Calculated properties

When a near-interface Si vacancy bearing 2 H atoms in the Si<sub>4</sub>O<sub>5</sub>N<sub>2</sub>/Si(001) stack (3.4 Å on the silicon side of interface no. 1) is calculated with r2SCAN meta-GGA (remark: one site in one model; a nearby site is lower; a lower state of another sort isn't counted; a broken-symmetry spin state; not checked against measurements), the binding energy of 2 H relative to free atoms (positive = bound), in charge state 0 before and after is 6.51 eV, the binding energy w.r.t. 2 gas-phase H atoms (positive when bound), Fermi level at the valence band edge of Si is 6.51 eV and the energy gained on binding 2 isolated hydrogen atoms, Fermi level at mid-gap of Si is 6.51 eV.

When O vacancy with 2 added H atoms near the monoclinic HfO<sub>2</sub>(001)/amorphous SiO<sub>2</sub> interface (d<sub>int</sub> = 6.2 Å (in a-SiO<sub>2</sub>, from interface #1)) is calculated with HISS (remark: one site in one model; includes a wider rearrangement of the stack; its depth differs with its charge; not checked against measurements), the binding energy of 2 H relative to free atoms (positive = bound), in charge state +2 before and after is 1.94 eV.

When the V_N + 2H defect close to the Al<sub>2</sub>O<sub>3</sub>/GaN(0001) interface (depth 4.1 Å in the GaN, Ga-polar (0001) face against Al<sub>2</sub>O<sub>3</sub>, interface 1) is calculated with r2SCAN meta-GGA (remark: one site in one model; not checked against measurements), the binding energy of 2 H relative to free atoms (positive = bound), in charge state +3 before and after is 5.32 eV, the binding energy of 2 H relative to free atoms (positive = bound), in charge state +2 before and after is 4.08 eV, the binding energy of 2 H relative to free atoms (positive = bound), in charge state +1 before and after is 4.58 eV, the binding energy of 2 H relative to free atoms (positive = bound), in charge state 0 before and after is 4.21 eV, the binding energy of 2 H relative to free atoms (positive = bound), in charge state -1 before and after is 4.22 eV and the binding energy relative to 2 free H atoms (positive if bound), Fermi level at the VBM of GaN is 5.18 eV.

When a complex of one sulfur vacancy and 2 hydrogen atoms near the interface of amorphous HfO<sub>2</sub> on single-layer WS<sub>2</sub> (located in the single layer of WS<sub>2</sub>, 1.5 Å off interface #1) is calculated with HSE06+D3(BJ) (remark: one site in one model; not checked against measurements), the binding energy of 2 H relative to free atoms (positive = bound), in charge state -1 before and after is 5.22 eV, the binding energy of 2 H relative to free atoms (positive = bound), in charge state -2 before and after is 5.08 eV and the binding energy (positive if bound) relative to 2 free H atoms (Fermi level at the CBM of monolayer WS2) is 5.22 eV.

We ran r2SCAN meta-GGA on an As vacancy with 2 added H near the interface of Al<sub>2</sub>O<sub>3</sub> on As-terminated GaAs(001) (depth 0.7 Å in the GaAs, upper As-terminated (001) face against Al<sub>2</sub>O<sub>3</sub>, interface 1) (remark: one site in one model; the defect moves or rebonds away from this site; includes a wider rearrangement of the stack; not checked against measurements) and found that its binding energy of 2 H relative to free atoms (positive = bound), in charge state +1 before and after is 6.15 eV, its binding energy of 2 H relative to free atoms (positive = bound), in charge state 0 before and after is 5.28 eV and its binding energy relative to 2 free H atoms (positive if bound), Fermi level at the VBM of GaAs is 5.93 eV.

We ran HISS on an O vacancy with added 2 H near the interface of amorphous La2O3 on amorphous HfO2 (0.5 Å into the amorphous HfO2 from interface 1) (remark: one site in one model; a lower structure may be missing; includes a wider rearrangement of the stack; not checked against measurements) and found that its binding energy of 2 H relative to free atoms (positive = bound), in charge state +2 before and after is 5.71 eV.

When an O vacancy with added 2 H near the interface of orthorhombic Hf0.5Zr0.5O2(100) on amorphous SiO2 (0.6 Å into the amorphous SiO2 from interface 1) is calculated with HISS (remark: one site in one model; includes a wider rearrangement of the stack; not checked against measurements), the binding energy of 2 H relative to free atoms (positive = bound), in charge state +2 before and after is 4.43 eV.

We ran HSE06 hybrid DFT on the V_O + 2H defect close to the Al<sub>2</sub>SiO<sub>5</sub>/GaN(0001) interface (interface 1 between GaN (Ga face, (0001)) and amorphous Al<sub>2</sub>SiO<sub>5</sub>, 0.8 Å into the Al<sub>2</sub>SiO<sub>5</sub>) (remark: one site in one model; a lower structure may be missing; not checked against measurements) and found that its binding energy of 2 H relative to free atoms (positive = bound), in charge state +2 before and after is 5.92 eV and its binding energy relative to 2 free H atoms (positive if bound), Fermi level at mid-gap of GaN is 5.92 eV.